monoclinic Ag2CdSnTeS2Se in Cm, #8 was studied in PET-OMat-S+D3(BJ) (machine-learned potential), where its bulk modulus B equals 48 GPa.